First-principles data

DD-PBE0 on r²SCAN+rVV10 geometries run on rutile TiO₂ supercell (16 formula units) containing 1 oxygen vacancy and 1 Ca substituting for Ti, lowest arrangement found, stress-free, space group Fmm2 (remark: not checked against measurements; the rutile cell can't hold a distortion that may lower it) finished: calculated energy band gap = 3.34 eV
transition-state theory on PBE0-D3(BJ) run on the gas-phase reaction TiCl4 + SiH4 → TiHCl3 + SiH3Cl (remark: not checked against measurements) finished: log10 of the pseudo-first-order rate coefficient (s⁻¹) at 200 °C under 100 Pa of the co-reactant = -8.9, log10 of the pseudo-first-order rate coefficient (s⁻¹) at 300 °C under 100 Pa of the co-reactant = -6.6, log10 of the pseudo-first-order rate coefficient (s⁻¹) at 400 °C under 100 Pa of the co-reactant = -5.1
PBE0-D3(BJ)//ωB97X-D3(BJ) run on appearance of O⁺ from gaseous OsO₂F under electron impact (co-products: OsOF + 2 e⁻) (remark: not checked against measurements) finished: E_th (thermochemical, 0 K) = 19.89 eV
rev-vdW-DF2 run on cyclo-C(CH₂CH₃)CH₂CH₂CH₂CH₂CH₂ adsorbed on Mo(110) finished: q_ads (Bader) = -0.42 e, adsorption-induced work function shift Δφ for a surface area of 1.12 nm² per adsorbate = -1.11 eV, harmonic ν_max of the adsorbate = 3004 1/cm
HSE06-D3(BJ)//r²SCAN+rVV10 run on amorphous HfO₂ surface with an OH density of 6.7 nm⁻², reaction O-H* + HfCp(NMe2)3 → O-Hf(C5H5)(NMe2)2* + HNMe2 (HfCp(NMe2)3 = (cyclopentadienyl)tris(dimethylamido)hafnium) at a full inhibitor layer of 2,2,6,6-tetramethyl-3,5-heptanedione (enol) (bound by Hthd + OH* → C11H19O2* + H2O; 1.7 per nm²), simulation cell cross-section 1.19 nm² (remark: not checked against measurements; from a constrained structure, not a true saddle; one patch of a glass that a learned potential made) finished: apparent activation energy relative to the separated reactants = 3.65 eV, E_a from the adsorbed state = 4.44 eV, change in transition-state energy due to the inhibitor (inhibited − uninhibited, most favorable site on each) = 5.40 eV
LAK + Boltzmann transport with a constant mean free path run on HfAu (P4/nmm, no. 129), r2SCAN-optimized geometry (remark: the same calculation in r2SCAN missed its lab check) finished: 1/(e·abs(mean R_H)) at 295 K = 5.06 ×10²² cm⁻³, Hall-effect mobility at 295 K per nm of carrier mean free path = 0.840 cm²/(V s)
r²SCAN+rVV10 run on SnCl4 adsorbed on Ir(111), with a quarter layer of O in fcc hollows (2×2), coverage 0.98 per nm², intact (remark: at best metastable, as a reacted form is lower in r2SCAN+rVV10) finished: adsorbate net charge from Bader analysis = -0.21 e, adsorbate-induced work function change = 0.53 eV
r²SCAN+rVV10//rev-vdW-DF2 run on cyclo[CCHCHCHCH](a) → CHCHCHCHC(a) step on an IrAl(110) slab with mixed Al–Ir termination (remark: not checked against measurements) finished: reaction energy with each species adsorbed separately = 0.13 eV
PBE0-D3(BJ) on r²SCAN+rVV10 geometries run on PSG with a cation fraction P/(P + Si) of 1/9 (model Si₃₂P₄O₇₄), reaction P-O + HCl → P-Cl + H-O of one molecule with one P-O bond, for one 1.58 Å P–O bond chosen for a low-energy transition state, attacked P bonded to 4 O, leaving O bonded to 1 P and 1 Si with a bond angle of 137° (remark: not checked against measurements; the glass is a bond-switching model) finished: E(pre-reaction complex) − E(empty glass) − E(free molecule) = -0.20 eV
RPBE run on Σ41 (443)[1-10] symmetric tilt grain boundary in bcc Ta (remark: not checked against measurements; may depend on the cell's size) finished: work of separation per unit area = 3.76 J m⁻²
RPBE-D3//r²SCAN+rVV10 run on MeOH adsorbed on β-Si3N4(0001) with 6.0 F and 6.0 NH per nm², molecular adsorption, coverage 0.67 nm⁻² (remark: not checked against measurements) finished: binding energy to the surface (negative if bound) = -0.45 eV
HSE06-D3//r²SCAN+rVV10 run on AlMe3 adsorbed on bare α-Al2O3(1-102), molecular adsorption, coverage 0.82 nm⁻² (remark: not checked against measurements) finished: adsorption energy relative to half a TMA dimer in the gas phase = -2.26 eV
r²SCAN with half a core hole run on a-InGaZnO₄ model prepared by cooling at 3 K/ps, mean spectrum of 8 random O atoms, quenched structure 1, no defects, broadening of 1 eV, energy axis shifted so the ZnO peak matches experiment (remark: such values missed their lab check; a learned potential made the glass) finished: photon energy at which the O K-edge absorption cross section first reaches 0.25 Mb = 532.12 eV, centre of gravity of the oxygen K-edge X-ray absorption spectrum over 528–548 eV = 538.81 eV, O K-edge absorption peak energy (single peak) = 539.2 eV
optB88-vdW//r²SCAN+rVV10 run on clean (100)-oriented TiN surface, reaction [CH3O]* + Hf(NMe2)4 → NMe2* + [CH3O]Hf(NMe2)3 (Hf(NMe2)4 = tetrakis(dimethylamido)hafnium) at a full inhibitor layer of trimethoxy(propyl)silane (bound by Si(nPr)(OMe)3 → SiC5H13O2* + CH3O*; 1.7 per nm²), simulation cell cross-section 1.78 nm² (remark: not checked against measurements; an unconfirmed saddle) finished: apparent activation energy relative to the separated reactants = 0.26 eV
HSE06 run on polar orthorhombic (Pca21) Hf0.5Zr0.5O2 with Co on 6.25% of the cation sites and compensating vacancies on 3.12% of the O sites, stress-free, one quasi-random Hf15Zr15Co2O62 cell (remark: not checked against measurements) finished: Hill average of the bulk modulus, K_H = 206 GPa, Hill-averaged shear modulus = 98 GPa
r²SCAN+rVV10 run on Co_6 cluster on monolayer WSe₂, most stable of the structures adsorbed flat finished: minimum Co-Co interatomic distance in the cluster = 2.35 angstrom, min. distance to a surface selenium atom = 2.41 angstrom, q_B(cluster) = 0.69 e, net Hirshfeld spin moment of the cluster = 12.0 μ_B, adhesion energy from a single-point free-cluster reference at the supported geometry (positive if bound) = 3.58 eV
r²SCAN+rVV10 run on pseudomorphic Mo on bare TiN(111), ending in Ti (remark: this method missed its lab check on wetting; the slab's magnetism may be an artefact) finished: energy per atom to add ML 1, referenced to strain-free bulk metal (negative if wetting) = 0.70 eV, differential formation energy per atom of monolayer 2 (reference: unstrained bulk metal) = -0.03 eV, differential formation energy per atom of monolayer 3 (reference: unstrained bulk metal) = 0.48 eV, formation energy of the first monolayer per unit area, from the bulk metal and the bare substrate = 1.46 J m⁻², E_b(1 ML) = (E_slab + N E_atom − E_ML/slab)/N = 5.28 eV
PBE0-D3(BJ)//ωB97X-D3(BJ) run on the gas-phase ligand exchange Nb(CH3O)5 + BH3 → NbH(CH3O)4 + BH2OCH3 (remark: not checked against measurements) finished: Δ_rH(298 K) = -42.8 kJ/mol
transition-state theory on PBEsol run on Rh adatom on a pseudomorphic monolayer of Cu on Rh(111) (remark: not checked against measurements; the added element's arrangement is assumed) finished: single-path hopping rate in the most favorable direction at 25 °C = 4.8e+10 s⁻¹, single-path hopping rate in the most favorable direction at 100 °C = 1.1e+11 s⁻¹
HSE06 run on diamond cubic Si (Fd3̄m, no. 227), iridium on a lattice site, Δμ_i = 0 for all elements, relative to the elemental phases (remark: a hybrid suits this metal reservoir poorly; not checked against measurements) finished: formation energy (E_F = E_g/2) = 0.63 eV, equilibrium charge state for a mid-gap Fermi level = 0.00 e, E_f(q = +1, E_F = E_VBM) = 0.08 eV, E_f(q = 0, E_F = E_VBM) = 0.63 eV
HSE06 on r²SCAN+rVV10 geometries run on orthorhombic antipolar ZrO₂ (space group No. 61, Pbca) containing yttrium on 6.25% and niobium on 6.25% of its cation sites, epitaxially strained to the (001) plane of the polar phase at 0% biaxial strain, in its own lowest-energy orientation, single Zr₂₈Y₂Nb₂O₆₄ SQS (remark: not checked against measurements) finished: shift of the highest occupied level from its position in the polar Pca2_1 film, using anion alignment = -0.13 eV, CBM relative to the polar Pca21 film's CBM, anion-aligned = -0.10 eV
PBE0-D3(BJ) run on gas-phase reaction Al(CH3)F2 → AlF + CH3F (remark: the same calculation in ωB97M-V missed its lab check on main-group barriers) finished: activation enthalpy of an individual reaction step at 298 K = 424.0 kJ/mol, single-step activation entropy at 298 K and 1 bar = 6 J/(mol K)
ωB97X-D3(BJ) run on gaseous SiMe2(OH)2, name: dihydroxydimethylsilane finished: vibrational zero-point energy = 2.798 eV
transition-state theory on PBE0-D3(BJ) run on gas-phase reaction Ga(OMe)3 + H2S → Ga(OMe)2(SH) + MeOH (remark: not checked against measurements; the reactants first form a complex; the barrier from the reactants' complex may be much higher) finished: log10 of the pseudo-first-order rate coefficient (s⁻¹) at 200 °C under 100 Pa of the co-reactant = 5.5, log10 of the pseudo-first-order rate coefficient (s⁻¹) at 300 °C under 100 Pa of the co-reactant = 4.9, log10 of the pseudo-first-order rate coefficient (s⁻¹) at 400 °C under 100 Pa of the co-reactant = 4.5
B2GP-PLYP-D3(BJ)//ωB97X-D3(BJ) run on loss of Cl⁻ from MgFCl on gas-phase electron attachment to leave neutral MgF (remark: not checked against measurements) finished: E_th (thermochemical, 0 K) = 1.15 eV
PBE0-D3(BJ) run on gas-phase reaction WF6(NH2Me) → WF6 + MeNH2 (remark: this method missed its lab check) finished: bond dissociation enthalpy at 298 K = 60.6 kJ/mol, entropy of reaction, ΔS_rxn (T = 298 K, P = 1 bar) = 158 J/(mol K)
HSE06-D3(BJ)//r²SCAN+rVV10 run on (001) surface of SnF₄, reaction Sn* + 4 F* + H(Me2amd)(g) → Sn vacancy + SnF3(Me2amd)(g) + HF(g) (Me2amd = N,N'-dimethylacetamidinate) at a top Sn atom (originally bonded to 6 F), 1.65 nm^2 surface supercell (remark: r2SCAN+rVV10 missed its lab check on which materials etch) finished: energy of the overall reaction per atom removed = 3.34 eV
r2SCAN run on an O vacancy in amorphous In-Ga-Zn oxide (In:Ga:Zn = 1:4:1), mean over O sites bonded to 4 Ga (remark: a learned potential made the glass; not checked against measurements) finished: ΔE relative to the O-site average, q = +2 = -0.51 eV
TASK on r²SCAN geometries run on heavily doped InP (F-43m) with 1.56% substitution of In by Cd ([Cd] = 3.1×10²⁰ cm⁻³), periodically repeated neutral impurity, at the pure host's r2SCAN+rVV10 lattice constants, SOC not included (remark: not checked against measurements) finished: impurity scattering potential for holes (rms matrix element times cell volume) at q = 0.46 Å⁻¹ and 0.16 eV from the valence band edge = 48 eV Å³
r²SCAN+rVV10//rev-vdW-DF2 run on Ni/Si-terminated NiSi(111) with adsorbed NO (remark: the same calculation in rev-vdW-DF2 missed its lab check on binding energies) finished: Gibbs adsorption energy within the harmonic approximation at 200 °C and 10 Pa = -1.70 eV, Gibbs adsorption energy within the harmonic approximation at 300 °C and 10 Pa = -1.43 eV, Gibbs adsorption energy within the harmonic approximation at 400 °C and 10 Pa = -1.17 eV
one-shot HSE06 on r²SCAN+rVV10 orbitals and geometries run on free-standing (100)-cut slab of CaF₂-type CeO₂ (Fm-3m) containing 6 cation planes, double-sided H₂O adsorption, 1 per side per 29 Å² cell (remark: not checked against measurements; sensitive to the arrangement of H; the k-mesh can miss a band edge) finished: average ionization potential of the two surfaces = 7.15 eV
RPBE//r²SCAN+rVV10 run on hydroxylated rutile SnO₂(110) (4.7 terminal OH nm⁻², 4.7 bridging OH nm⁻²), reaction O-H* + Sn(NMe2)4 → O-Sn(NMe2)3* + HNMe2 (first ligand exchange), periodic surface cell, 1.29 nm² (remark: r2SCAN+rVV10 missed its lab check on barriers; a barrierless path may exist; sensitive to the slab's thickness) finished: activation barrier from the adsorbed state = -0.29 eV, TS energy vs. separated reactants = 0.47 eV